Calculated properties

Within r²SCAN+rVV10, a surface Zr atom (bonded to 5 O, and to Cl of the adsorbate; 0.8 Å below the adsorbate-free surface's top heavy atom) beside the adsorbed product of the step TiCl3* → TiCl2* + Cl* (earlier: TiCl4 dissociates at its bond to Cl) on bare m-ZrO2(-111) surface (at a coverage of 0.75/nm²) (remark: the product may have lower forms) is found to have a shortest Zr–O bond length of 1.92 Å, a Zr-O bond length (max) of 2.31 Å and a length of the Zr-Cl bond to the adsorbed species of 3.01 Å.